Computed values

gas-phase dissociation MoCp2Cl → MoCpCl + Cp by PBE0-D3(BJ)//ωB97X-D3(BJ) (remark: not checked against measurements) → bond dissociation energy at 0 K 3.49 eV
gas-phase dissociation BMe2(OEt) → BMe2 + OEt by ωB97M-V//ωB97X-D3(BJ) (remark: not checked against measurements; a structure keeps a stray imaginary mode) → bond dissociation energy at 0 K 5.83 eV